Compound & System & Method & Remark & Result \\
\hline
aminated monoclinic-phase HfO2(001) surface with 3.8 nm⁻² bridging NH2 plus 3.8 nm⁻² bridging OH & band of the antisymmetric N-H stretch of weakly hydrogen-bonded NH2 bonded to two Hf (one mode per cell) at the reacting site after the step N-H* + MoO2Cl2 → N-MoO2Cl* + HCl, lateral cell size 1.1 nm² & PBEsol & not checked against measurements; the product may have lower forms; rough, from few k-points & IR intensity per cell summed over both in-plane directions 38 km/mol \\
a-InGaZnO4 with 6.9 surface OH sites per nm² & band of the torsion of CH3 bonded to C (2 modes per cell) at the reacting site before the step O-H* + O-SiH2(NHtBu)* → (O)2SiH2* + tBuNH2 (earlier: SiH2(NHtBu)2 binds at O-H and loses NHtBu as tBuNH2), lateral cell size 1.2 nm² & PBEsol & not checked against measurements; one small patch, and a learned potential made the glass; rough, from few k-points & IR intensity per cell summed over both in-plane directions 11 km/mol \\
OH-terminated α-cristobalite SiO2(101) with 4.9 single Si-OH groups per nm² & band of the C-C stretch of CH3 bonded to C (mixed with the N-C stretch of CH2 bonded to C and N; rock of CH3 bonded to C; the lower in wavenumber of 2 such; one mode per cell) at the reacting site before the step O-Hf(NEtMe)(OH)2* + H2O → O-Hf(OH)3* + HNEtMe (earlier: Hf(NEtMe)4 binds at O-H and loses NEtMe as HNEtMe, then H2O replaces the grafted group's NEtMe with OH, releasing HNEtMe (twice)), lateral cell size 1.6 nm² & rev-vdW-DF2 & not checked against measurements & per-cell infrared absorption intensity for light polarized normal to the surface 23 km/mol \\
(2×1) reconstruction of clean Si(001) & band of the rock of SiH2 bonded to Cl and Ge (one mode per cell) at the reacting site after the step SiH3Cl(g) → SiH2Cl* + H* (at neighbouring atoms of two dimers in one row (bare Si and bare Ge)), lateral cell size 2.4 nm² & rev-vdW-DF2 & not checked against measurements; the product may have lower forms & per-cell infrared absorption intensity for light polarized normal to the surface 0.0 km/mol \\
bare (0001)-oriented Ru & band of the antisymmetric C-H stretch of CH3 bonded to C (2 modes per cell) at the reacting site before the step Et* + H* → C2H6 (earlier: C2H6 dissociates at a bond to H), lateral cell size 1.0 nm² & rev-vdW-DF2 & not checked against measurements & per-cell infrared absorption intensity for light polarized normal to the surface 2.7 km/mol \\
bare rutile SnO2(110) & band of the symmetric Mo-O stretch of O bonded to Mo and two Sn (one mode per cell) at the reacting site after the step MoO2Cl2 → MoO2Cl* + Cl*, lateral cell size 1.3 nm² & PBEsol & not checked against measurements; the product may have lower forms & per-cell infrared absorption intensity for light polarized normal to the surface 43 km/mol \\
Ge(100)-(2×1), with one OH and one H on each dimer, and every OH on the same side of the row & band of the antisymmetric N-C stretch of CH3 bonded to N (3 modes per cell) at the reacting site after the step O-H* + Hf(NMe2)4 → O-Hf(NMe2)3* + HNMe2, 1.3 nm² cell & r2SCAN+rVV10 & not checked against measurements; the product may have lower forms & per-cell infrared absorption intensity for light polarized normal to the surface 65 km/mol \\
β-phase Si3N4 (0001) surface with areal densities of 6.0 NH2/nm² and 6.0 NH/nm² & band of the scissor of NH2 bonded to Si (6 modes per cell) at the reacting site after the step N-H* + MoF6 → N-MoF5* + HF, lateral cell size 1.5 nm² & PBEsol & not checked against measurements; other bonds also changed, which the equation doesn't show; the product may have lower forms; rough, from few k-points & IR intensity per cell summed over both in-plane directions 54 km/mol \\
H-saturated Si0.5Ge0.5(100)-(2×1) with one H per dimerized surface atom & band of the umbrella of CH3 bonded to C (3 modes per cell) at the reacting site after the step Si-H* + Hf(NEtMe)4 → Si-Hf(NEtMe)3* + HNEtMe, lateral cell size 1.2 nm² & r2SCAN+rVV10 & not checked against measurements; one random arrangement of the alloy; the product may have lower forms & per-cell infrared absorption intensity for light polarized normal to the surface 3.8 km/mol \\
bare Mo(110) & band of the umbrella of CH3 bonded to C (the higher in wavenumber of 2 such; 2 modes per cell) at the reacting site after the step Ru(dmbd)(CO)3 → Ru(dmbd)(CO)2* + CO* (dmbd = 2,3-dimethylbutadiene), 1.1 nm² cell & r2SCAN+rVV10 & not checked against measurements; the product may have lower forms & per-cell infrared absorption intensity for light polarized normal to the surface 1.8 km/mol \\
Ir(111), with a quarter layer of O in fcc hollows (2×2) & band of the antisymmetric deformation of CH3 bonded to C (mixed with the bend of CH bonded to two C and Ru; 2 modes per cell) at the reacting site after the step Ru(EtCp)2 → C14H17Ru* + H* (Ru(EtCp)2 dissociates at a C-H bond of an ethyl's CH3), 1.0 nm² cell & r2SCAN+rVV10 & not checked against measurements; the product may have lower forms & per-cell infrared absorption intensity for light polarized normal to the surface 0.1 km/mol \\
TiN(111), with a full layer of NH in the places of the next N & band of the bend of NH bonded to three Ti (9 modes per cell) at the reacting site after the step N-H* + MoO2Cl2 → N-MoO2Cl* + HCl, 0.9 nm² cell & rev-vdW-DF2 & not checked against measurements; an idealized termination; the product may have lower forms & per-cell infrared absorption intensity for light polarized normal to the surface 11 km/mol \\
bare GaN(10-10) & band of the antisymmetric C-H stretch of CH3 bonded to N (4 modes per cell) at the reacting site after the step SiMe3(NMe2) → SiMe3* + NMe2*, 1.0 nm² cell & r2SCAN+rVV10 & not checked against measurements; the product may have lower forms & per-cell infrared absorption intensity for light polarized normal to the surface 76 km/mol \\
bare (110)-oriented W & band of the W-O stretch of O bonded to C and W (mixed with the symmetric W-C stretch of C bonded to O, Ru and two W; one mode per cell) at the reacting site after the step Ru(dmbd)(CO)3 → Ru(dmbd)(CO)2* + CO* (dmbd = 2,3-dimethylbutadiene), lateral cell size 1.1 nm² & r2SCAN+rVV10 & not checked against measurements; the product may have lower forms & per-cell infrared absorption intensity for light polarized normal to the surface 0.2 km/mol \\